Calculations on H2 adsorbed on a full inhibitor layer of bis(dimethylamino)dimethylsilane (bound by SiMe2(NMe2)2 + H* → SiC4H12N* + C2H7N; 1.4 per nm²) on Cu$_2$O(100) surface bearing 5.6 bridging OH groups per nm², representing the native oxide of copper (1.43 nm² cell, gas at 10 Pa) with transition-state theory on optB88-vdW//r2SCAN+rVV10 (remark: r2SCAN+rVV10 missed its lab check on layers' densities and losses) yield a log10 of the equilibrium fractional coverage by the intact molecule at 250 °C, ignoring reactions of -8.5.
Calculations on the reaction Al(en)* + 3 F* → Al vacancy + AlF3(en)(g) (en = ethylenediamine) at a top Al atom (originally bonded to 5 F) on surface site with coordination number 5 on α-AlF$_3$(01$\bar{1}$2) (1.92 nm² cell) with r2SCAN+rVV10 (remark: not checked against measurements) yield an energy change on desorption of the etch product of 6.85 eV.